{"compound": "tetragonal BCo₇H₉Sm₅", "space_group": "P4/nmm", "method": "r²SCAN", "remark": "4f moments left out; the magnetic order is undecided", "magnetization M [μ_B/atom]": 0.6}
{"compound": "rhombohedral Ge₂N₄Zr", "space_group": "R3̄", "method": "r²SCAN", "magnetization M [μ_B/atom]": 0.0}
{"compound": "Y2MnNi2Si5", "space_group": "Ibam", "method": "r²SCAN", "magnetization M [μ_B/atom]": 0.0}
{"compound": "monoclinic C₃F₂₂Si₈", "space_group": "C2", "method": "rev-vdW-DF2", "magnetization M [μ_B/atom]": 0.0}
{"compound": "AuCr2SbO4", "space_group": "C2/m", "method": "r2SCAN+U+rVV10", "magnetization M [μ_B/atom]": 0.0}
{"compound": "monoclinic GeIr₂O₇", "space_group": "P2₁/c", "method": "r2SCAN+rVV10", "magnetization M [μ_B/atom]": 0.0}
{"compound": "tetragonal Co₈GaMn₈Ti₁₅", "space_group": "I4mm", "method": "r²SCAN", "remark": "the magnetic order is undecided", "magnetization M [μ_B/atom]": 0.0}
{"compound": "monoclinic O₃Sm₂", "space_group": "C2/m", "method": "r2SCANh", "remark": "4f moments left out", "magnetization M [μ_B/atom]": 0.0}
{"compound": "alpha-BeCl₂", "space_group": "Ibam", "method": "optB86b-vdW", "magnetization M [μ_B/atom]": 0.0}
{"compound": "trigonal Pb₂PoS", "space_group": "P3̄m1", "method": "r²SCAN", "magnetization M [μ_B/atom]": 0.0}
{"compound": "orthorhombic BeCsS₃V", "space_group": "C222₁", "method": "r²SCAN", "remark": "the magnetic order is undecided", "magnetization M [μ_B/atom]": 0.3}
{"compound": "monoclinic CuLa₂O₅Y", "space_group": "C2/m", "method": "r²SCAN", "magnetization M [μ_B/atom]": 0.0}
{"compound": "triclinic Se₄WZr", "space_group": "P1", "method": "r2SCAN+rVV10", "magnetization M [μ_B/atom]": 0.0}
{"compound": "monoclinic BiO₅Ti₂", "space_group": "P2₁/m", "method": "r2SCAN+U+rVV10", "magnetization M [μ_B/atom]": 0.0}
{"compound": "monoclinic CrO₄Re", "space_group": "C2/m", "method": "r2SCAN+U", "magnetization M [μ_B/atom]": 0.0}
{"compound": "HoOCl", "space_group": "Pmmn", "method": "r2SCAN+rVV10", "remark": "4f moments left out", "magnetization M [μ_B/atom]": 0.0}
{"compound": "Ba9TiTa8O27", "space_group": "P4/mmm", "method": "r²SCAN", "magnetization M [μ_B/atom]": 0.0}
{"compound": "ZnAl2S4", "space_group": "P21", "method": "r²SCAN", "magnetization M [μ_B/atom]": 0.0}
{"compound": "monoclinic BiO₄W", "space_group": "P2₁/c", "method": "r2SCAN+U", "magnetization M [μ_B/atom]": 0.2}
{"compound": "monoclinic Co₂Li₂Na₂NiO₁₁W₂", "space_group": "C2", "method": "r2SCAN+U", "remark": "the magnetic order is undecided", "magnetization M [μ_B/atom]": 0.1}
{"compound": "NiSe4", "space_group": "P21", "method": "r2SCAN+rVV10", "magnetization M [μ_B/atom]": 0.0}
{"compound": "monoclinic S₆Sc₂SrTi", "space_group": "C2/c", "method": "r²SCAN", "magnetization M [μ_B/atom]": 0.0}
{"compound": "tetragonal Sr₃Te₅W", "space_group": "I4/mcm", "method": "r²SCAN", "magnetization M [μ_B/atom]": 0.0}
{"compound": "hexagonal Ga₂O₃", "space_group": "P6₃mc", "method": "r²SCAN", "magnetization M [μ_B/atom]": 0.0}